According to optB88-vdW//rev-vdW-DF2, Mo/N-terminated β-Mo2N(001) with adsorbed CH2CC (remark: the same calculation in rev-vdW-DF2 missed its lab check; the program warned about an electronic state) has a reaction energy of formation from gaseous CH4 and gaseous H2 of 2.52 eV. At the rev-vdW-DF2 level, an Mg(0001) substrate with a pseudomorphic Pd coating (remark: the same calculation in r2SCAN+rVV10 missed its lab check on wetting) shows a per-atom energy of deposited monolayer 1 relative to the unstrained bulk metal (negative if the film wets the substrate) of -0.13 eV, a formation energy per atom of monolayer 2 relative to the unstrained bulk metal of 0.60 eV, a formation energy per atom of monolayer 3 relative to the unstrained bulk metal of 0.27 eV, a formation energy of the first monolayer per unit area, from the bulk metal and the bare substrate of -0.23 J/m2, a cohesive energy per atom of the first monolayer on the substrate, including film–substrate bonding, vs. free atoms (positive = bound) of 4.15 eV and an energy change per atom on swapping the first monolayer with the substrate's outermost layer of -0.90 eV. According to HSE06 on r²SCAN+rVV10 geometries, wurtzite AlN with Sc on 45.8% of the cation sites (stress-free, one quasi-random Al26Sc22N48 cell, uniform polarization reversal through the layered hexagonal structure) (remark: not checked against measurements) has an energy barrier for polarization reversal of 27.3 meV per formula unit. According to DD-r²SCAN, Li incorporated on the Hf sublattice in monoclinic HfO2 (spin state with total moment 1 μB for defect charge 0 and 0 μB for defect charge -1) (remark: the host also self-traps holes; such barriers missed their lab check, and real ones can be far lower) has a nonradiative hole capture barrier in the Marcus approximation, charge state -1 before capture of 0.02 eV.